Simulation summary

formula, system, functional, remark, "activation energy of the reaction from the adsorbed state, from the local Arrhenius slope at 250 °C [eV]", "log10 k_fwd (k_fwd in s⁻¹, adsorbed reactant) at 250 °C", "lg(k_rev/s⁻¹), T = 250 °C", log10 of the reaction probability per surface collision at 250 °C
amorphous Si3N4 with 4.3 NH2 and 4.3 NH per nm², "reaction N-H* + SnCl4 → N-SnCl3* + HCl, 1.16 nm² cell, gas at 10 Pa", transition-state theory on rev-vdW-DF2//r²SCAN+rVV10, this method missed its lab check on sticking probabilities; its edge-sharing tetrahedra may be unusually reactive; one patch of a glass that a learned potential made; the saddle may be that of another motion; the slab has a lower form, 0.65, 7.2, 12.7, -0.1
methylated a-SiO2 (SiOCH model) with 2.8 Si-CH3 and 1.4 OH per nm², "reaction O-H* + SiH(NMe2)3 → O-SiH(NMe2)2* + HNMe2 (SiH(NMe2)3 = tris(dimethylamino)silane), A = 1.45 nm², P = 10 Pa", transition-state theory on ωB97M-V//r²SCAN+rVV10, r2SCAN+rVV10 missed its lab check on sticking probabilities; a higher saddle may lie on the way; one patch of a glass that a learned potential made; the slab may have a lower form, 0.53, 6.2, 10.1, -4.9